Simulation summary

compound; symmetry; theory; cell volume per atom [Å3/atom]
ordered Si₀.₅Ge₀.₃₇₅Sn₀.₁₂₅; P3m1; SCAN; 23
barium palladium germanide (BaPdGe₃); Fmm2; DFT (PBEsol); 21
YSH; P-6m2; PET-OMat-S (machine-learned potential); 15
AgIn2Sb; Cm; BEEF-vdW; 26
Ga2PSb; Pmc21; PET-OMat-S (machine-learned potential); 25
MnV₄W intermetallic; F-43m; hybrid DFT (HSE06); 14
WCrO4; Immm; hybrid DFT (HSE06); 10
Cu2ZrAs2; P-3m1; PET-OMAD-S (machine-learned potential); 17
TlCaRhI6; P312; r2SCAN-L; 41
Sc₂Pd₂LiAu intermetallic; Amm2; hybrid DFT (HSE06); 17
double perovskite Cs₂AgSbBr₆; Fm-3m; DFT (r2SCAN); 36
YLuTi2N2O4; C2; TM; 11